First-principles data

r2SCAN+rVV10 predicts that zinc-blende Al$_{0.67}$Sc$_{0.33}$N co-doped with 2.08% Si on the cation sublattice and 2.08% C on the anion sublattice (fully relaxed, single Al$_{31}$Sc$_{16}$SiCN$_{47}$ SQS) (remark: not checked against measurements) has a relative energy (wurtzite phase = 0) of 100.3 meV per formula unit.
LDA gives zinc blende AlN with C on 4.17% of the anion sites and O on 4.17% of the anion sites (fully relaxed Al$_{48}$C$_{2}$N$_{44}$O$_{2}$ supercell) (remark: not checked against measurements) a relative energy (wurtzite phase = 0) of 45.7 meV per formula unit.